First-principles data

ZrNbCAs (P6₃mc)
functional: PET-MAD-S 1.6 (machine-learned potential)
volume: 15.3 Å^3/atom

TaFeIrNi (Pmmm)
functional: PBEsol
calculated energy band gap: 0.00 eV

Fe (Fm3̄m), spins up-up-down-down
functional: HSE06
calculated energy band gap: 0.00 eV
observed: Fe (Im-3m): band gap 0 eV (a metal, no gap)

ScHOSe (P2₁/m)
functional: SevenNet-0 (machine-learned potential)
remark: without LO-TO splitting
highest optical phonon frequency at Γ: 3594 cm^-1

Co3Pd5 (P4/mmm)
functional: PBEsol
theoretical density: 11.18 g cm⁻³
avg. NN distance r_NN: 2.579 Å
length of lattice vector a: 2.669 Å
c-axis length: 14.78 Å
⟨d⟩ from the Pd site to its 12 NNs: 2.673 Å

Y₂CuInO₅ (P3m1)
functional: r2SCAN+rVV10
calculated energy band gap: 0.00 eV

Ti2Rh2GaAl (P-6m2)
functional: rev-vdW-DF2
volume: 14.7 Å^3/atom

ZnGa₂S₂TeSe (P1)
functional: DD-RSH-CAM
calculated lowest direct band-gap energy E_dir: 2.688 eV
median photon energy of the optical transitions: 6.322 eV